First-principles data

Sn3SiO8 (Immm); DFT (r2SCAN); cell volume per atom: 11.0 Å3/atom
BiTeF (P3m1), under uniaxial strain of +1.6% in the [11-20] direction, other dimensions fixed; SevenNet-0+D3(BJ) (machine-learned potential) (remark: doubtful: it relaxed to a cell whose proportions differ from the given one's by over 8%); E_strained − E_unstrained: 1.607 meV atom⁻¹; uniaxial stress (tension positive): 1.295 GPa
FrCs2I2Br (Cm); PET-MAD-S 1.6 (machine-learned potential); ΔEf: -1.93 eV atom⁻¹
Ag2TlBiI4Br2 (P1), in the Na2TlBiI4Br2 lattice; DFT-PBEsol (remark: without LO-TO splitting); highest optical phonon frequency at Γ: 147 cm⁻¹